Computed values

Task: estimate the GFN1-xTB (tight binding) result for anti-rutile dititanium nitride (ε_biax = +1% in the (001) plane).
Answer: energy relative to the unstrained cell 2.506 meV/atom and mean in-plane stress, positive in tension 2.641 GPa

Task: estimate the GGA-PBE result for tetragonal Ba2SnTiO6 (space group P4/mmm) (uniaxial [100] strain of -0.5%).
Answer: energy relative to the unstrained cell 0.231 meV/atom and uniaxial stress, positive in tension -1.057 GPa

Q: What does PET-OMat-S+D3(BJ) (machine-learned potential) give for monoclinic W2Mo2S5Te3 (space group Cm) (ε_biax = +1.5% in the (010) plane)?
A: The energy relative to the unstrained cell is 3.340 meV/atom and the mean in-plane stress, positive in tension is 1.593 GPa.

Q: What does r²SCAN give for a sheet of CdSeMoO6 (+0.5% biaxial strain in its plane)?
A: The energy relative to the unstrained cell is 0.106 meV/atom and the mean in-plane stress, positive in tension is 0.654 N/m.

Task: estimate the GGA-PBE result for monoclinic W2MoSi6 (space group C2/m) (+2.4% [001] uniaxial strain, lateral dimensions fixed).
Answer: energy relative to the unstrained cell 9.401 meV/atom and uniaxial stress, positive in tension 9.124 GPa

Q: What does GGA-PBEsol give for trigonal Sc3Ga5BAl3N12 (space group P31m) (ε_biax = -2% in the (10-10) plane)?
A: The energy relative to the unstrained cell is 9.563 meV/atom and the mean in-plane stress, positive in tension is -6.701 GPa.

Task: estimate the MACE-MPA-0 (machine-learned potential) result for Fe2PtPdNi2 (space group P2/m) (+1.5% shear strain between [001] and [010]).
Answer: energy relative to the unstrained cell 0.636 meV/atom and shear stress 1.030 GPa

Task: estimate the SevenNet-l3i5 (machine-learned potential) result for rhombohedral Li2MnTa3O8 (space group R3m) (uniaxial [0001] strain of +1%).
Answer: energy relative to the unstrained cell 0.326 meV/atom and uniaxial stress, positive in tension 0.884 GPa

Q: What does MACE-MPA-0 (machine-learned potential) give for Ga2Al3BAs6 (space group P3m1) (+0.75% shear strain between [11-20] and [1-100])?
A: The energy relative to the unstrained cell is 0.121 meV/atom and the shear stress is 0.230 GPa.

Q: What does MACE-MPA-0 (machine-learned potential) give for monoclinic TaNb2W3C5 (space group Cm) ((010) plane strained biaxially by +2%, remaining dimensions unchanged)?
A: The energy relative to the unstrained cell is 16.60 meV/atom and the mean in-plane stress, positive in tension is 10.66 GPa.

Q: What does CHGNet 0.3.0 (machine-learned potential) give for Ni2GeSi (space group P21/m) (+1.2% uniaxial strain along [100])?
A: The energy relative to the unstrained cell is 0.383 meV/atom and the uniaxial stress, positive in tension is 0.706 GPa.

Task: estimate the EAM (force field) result for L12 Fe3Ni (space group Pm-3m) (ε_biax = -1.2% in the (111) plane).
Answer: energy relative to the unstrained cell 5.203 meV/atom and mean in-plane stress, positive in tension -6.986 GPa

Q: What does GFN1-xTB (tight binding) give for HfGeSi4N8 (space group I-4) (-3% biaxial strain in the (001) plane)?
A: The energy relative to the unstrained cell is 12.89 meV/atom and the mean in-plane stress, positive in tension is -6.140 GPa.

Task: estimate the GGA-PBE result for rhombohedral GaAlO3 (space group R3c) (-3% [0001] uniaxial strain, lateral dimensions fixed).
Answer: energy relative to the unstrained cell 10.66 meV/atom

Task: estimate the MACE-MPA-0 (machine-learned potential) result for SiWO5 (space group Pm) (+1% biaxial strain in the (001) plane).
Answer: energy relative to the unstrained cell 0.699 meV/atom and mean in-plane stress, positive in tension 0.773 GPa

Task: estimate the PET-OMat-S (machine-learned potential) result for rhombohedral RhCo4 (space group R-3m) (uniaxial [0001] strain of +0.5%).
Answer: energy relative to the unstrained cell 0.291 meV/atom and uniaxial stress, positive in tension 1.613 GPa

Task: estimate the MS2 result for D023 Pd3Tl ((110) plane strained biaxially by +1.5%, remaining dimensions unchanged).
Answer: energy relative to the unstrained cell 7.619 meV/atom and mean in-plane stress, positive in tension 4.941 GPa

Q: What does r²SCAN give for Mg3Zn3Al4N8 (space group C2) (+1.5% uniaxial strain along [010])?
A: The energy relative to the unstrained cell is 1.498 meV/atom and the uniaxial stress, positive in tension is 2.896 GPa.

Q: What does Tersoff (force field) give for GeSi6 (space group R3m) (+4.5% shear strain between [11-20] and [1-100])?
A: The energy relative to the unstrained cell is 7.464 meV/atom and the shear stress is 2.604 GPa.

Q: What does MACE-MPA-0 (machine-learned potential) give for orthorhombic TaW3C2N2 (space group Pmm2) (ε_biax = +1% in the (001) plane)?
A: The energy relative to the unstrained cell is 4.202 meV/atom and the mean in-plane stress, positive in tension is 6.429 GPa.

Task: estimate the PET-OMat-S (machine-learned potential) result for hexagonal TaWMo2C4 (space group P-6m2) (uniaxial [1-100] strain of -1.5%).
Answer: energy relative to the unstrained cell 1.062 meV/atom and uniaxial stress, positive in tension -1.953 GPa

Task: estimate the GGA-PBEsol result for tetragonal W2MoGe3Si3 (space group I4mm) (ε_biax = +1% in the (001) plane).
Answer: energy relative to the unstrained cell 3.810 meV/atom and mean in-plane stress, positive in tension 4.495 GPa

Q: What does SevenNet-0+D3(BJ) (machine-learned potential) give for trigonal In2Ga6Te3Se5 (space group P3m1) (+3.6% [1-100]/[0001] shear strain)?
A: The energy relative to the unstrained cell is 0.635 meV/atom and the shear stress is 0.192 GPa.

Q: What does CHGNet 0.3.0 (machine-learned potential) give for tetragonal Li6NBr3 (space group I4/m) (-4.5% [100] uniaxial strain, lateral dimensions fixed)?
A: The energy relative to the unstrained cell is 3.021 meV/atom and the uniaxial stress, positive in tension is -1.226 GPa.

Task: estimate the GGA-PBE result for W2MoO9 (space group Cmmm) (-1% uniaxial strain along [010]).
Answer: energy relative to the unstrained cell 1.635 meV/atom and uniaxial stress, positive in tension -3.423 GPa

Q: What does DFT-LDA give for a freestanding sheet of InB2N3 (uniaxially strained in-plane by +3%, normal to a shortest lattice vector, remaining dimensions unchanged)?
A: The energy relative to the unstrained cell is 18.93 meV/atom and the uniaxial stress, positive in tension is 5.811 N/m.

Task: estimate the PW91 result for rhombohedral In3GaPAs3 (space group R3m) (uniaxial [11-20] strain of +3%).
Answer: energy relative to the unstrained cell 5.090 meV/atom and uniaxial stress, positive in tension 1.974 GPa

Q: What does GGA-PBE give for rhombohedral TiVO3 (space group R3c) (ε_biax = -2.4% in the (11-20) plane) (remark: doubtful)?
A: The energy relative to the unstrained cell is 4.900 meV/atom.

Task: estimate the PET-MAD-S 1.6 (machine-learned potential) result for orthorhombic TiGeO4 (space group Pmmm) (uniaxial [100] strain of -2%).
Answer: energy relative to the unstrained cell 5.351 meV/atom and uniaxial stress, positive in tension -8.822 GPa

Q: What does GGA-PBEsol give for tetragonal ZnGa6SiN8 (space group P-42m) (+2.4% [110]/[001] shear strain)?
A: The energy relative to the unstrained cell is 2.986 meV/atom and the shear stress is 3.584 GPa.

Q: What does Tersoff (force field) give for monoclinic SiO2 (silicon(IV) oxide) (space group C2/c) (-2.25% [100] uniaxial strain, lateral dimensions fixed)?
A: The energy relative to the unstrained cell is 3.270 meV/atom and the uniaxial stress, positive in tension is -2.947 GPa.

Q: What does EAM (force field) give for orthorhombic TiW (space group Cmmm) (+1.2% [010]/[100] shear strain)?
A: The energy relative to the unstrained cell is 0.827 meV/atom and the shear stress is 1.315 GPa.